Simulation summary

Calculations on KGaO2 [I-42d] with LDA yield a formation enthalpy of -2.06 eV per atom.

Calculations on Nb2S3O [Pm] with LDA (remark: doubtful: it includes the strain energy of another functional's geometry) yield a formation enthalpy of -1.72 eV per atom.

Calculations on LuTiSbO6 [P312] with PBEsol yield a formation enthalpy of -2.63 eV per atom.

With mBEEF, we obtain for TaZnAl2 [I-4m2] a formation enthalpy of -0.20 eV per atom.

With r²SCAN-L, we obtain for MgTaIrZn [F-43m] a formation enthalpy of -0.35 eV per atom.

With PBEsol+SOC, we obtain for ScAg5Si [P4/mmm] (remark: doubtful: it includes the strain energy of another functional's geometry) a formation enthalpy of 0.01 eV per atom.

With PET-OMAD-S (machine-learned potential), we obtain for ordered Ga0.25Al0.75Sb0.25As0.75 [P3m1] a formation enthalpy of -0.29 eV per atom.

With mBEEF, we obtain for ordered Cs0.5K0.5MgSb0.5As0.5 [Imm2] a formation enthalpy of -0.70 eV per atom.

With HSE06, we obtain for Mg4SnTe5 [I4/mmm] a formation enthalpy of -0.81 eV per atom.

With r²SCAN, we obtain for Cs2MoBr5 [P4/mmm] (remark: not the ground state) a formation enthalpy of -1.55 eV per atom.

Calculations on K2TiRuO6 [Fm-3m] with PBEsol yield a formation enthalpy of -1.89 eV per atom.

With LDA, we obtain for Ga2Al4P5As [P3m1] a formation enthalpy of -0.51 eV per atom.

With SevenNet-l3i5 (machine-learned potential), we obtain for AuNiTe2 [R-3m] a formation enthalpy of -0.04 eV per atom.

With PBEsol, we obtain for YScAlN3 [P3m1] a formation enthalpy of -1.63 eV per atom.

Calculations on Pb2SnS2Se [P3m1] with optPBE-vdW yield a formation enthalpy of -0.62 eV per atom.

Calculations on CaLaNi2Si4 [Amm2] with r²SCAN yield a formation enthalpy of -0.71 eV per atom.

With PET-MAD-S 1.6 (machine-learned potential), we obtain for ZnSc2GeN4 [Pm] a formation enthalpy of -1.07 eV per atom.

With PBEsol, we obtain for Hf2Ga [I4/mmm] a formation enthalpy of -0.35 eV per atom.

Calculations on RbScGeBr6 [P312] with LDA (remark: doubtful: it includes the strain energy of another functional's geometry) yield a formation enthalpy of -1.63 eV per atom.

With SCAN, we obtain for Nb6IrNi [Pm-3] a formation enthalpy of -0.30 eV per atom.

With AM05, we obtain for AgIn4AlTe8 [P-42m] (remark: doubtful: it includes the strain energy of another functional's geometry) a formation enthalpy of -0.28 eV per atom.

Calculations on Zn4OTeS2 [P-42m] with SevenNet-0 (machine-learned potential) yield a formation enthalpy of -0.73 eV per atom.

Calculations on K4InI5 [I4/m] with PET-MAD-S 1.6+D3(BJ) (machine-learned potential) yield a formation enthalpy of -1.66 eV per atom.

Calculations on Ca2HfS4 [I4/mmm] with PBEsol yield a formation enthalpy of -1.71 eV per atom.

With LDA, we obtain for BaCo2Si2 [I4/mmm] (remark: doubtful: it includes the strain energy of another functional's geometry) a formation enthalpy of -0.56 eV per atom.

Calculations on HfAuGa [P-6m2] with r²SCAN (remark: doubtful: the cell's symmetry or starting geometry may have kept it from a lower structure) yield a formation enthalpy of -0.56 eV per atom.

With r²SCAN, we obtain for BiSO [I4/mmm] a formation enthalpy of -0.89 eV per atom.

With PBEsol, we obtain for Zn3STe2 [Imm2] a formation enthalpy of -0.51 eV per atom.

With SCAN+rVV10, we obtain for ordered AlP0.375As0.5Sb0.125 [Pm] a formation enthalpy of -0.56 eV per atom.

Calculations on Mg3Nb2 [R-3m] with r²SCAN yield a formation enthalpy of 0.21 eV per atom.

Calculations on Zr3Nb3Ir2 [Pmm2] with LAK (remark: doubtful: it includes the strain energy of another functional's geometry) yield a formation enthalpy of -0.48 eV per atom.

Calculations on Na2HfSO6 [R-3] with RPA@r²SCAN yield a formation enthalpy of -2.04 eV per atom.